First-principles data

N$_2$O on PF$_3$-precovered Rh(111) (3.0 PF$_3$/nm²), 1.01 nm² cell by rev-vdW-DF2 -> shortest N-Rh distance (adsorbate N, surface Rh) 1.99 Å, adsorbate N–N bond length 1.14 Å, r(N–O) within the adsorbate 1.19 Å